ScTlSnBr6 in P312 | HSE06+BSE | E_b (lowest direct exciton): 0.900 eV | photon energy of the first optically allowed exciton resonance: 2.708 eV | refractive index at λ = 589 nm from the Bethe–Salpeter equation: 2.459
AuRhO2 in P63/mmc | DFT-LDA | formation energy: -0.79 eV/atom